Computed values

According to HSE06, a substitutional Pt impurity at the Sn site (Pt_Sn) in rutile stannic oxide (neutral charge state) has a distance from Pt to O (the 6 nearest O) of 2.01 Å and a stretching force constant between Pt and O (the 6 nearest O) of 11.3 eV/Å².